Simulation summary

[DFT (r2SCAN)] Ta2NbW5 in Cmmm: volume = 16.5 Å³/atom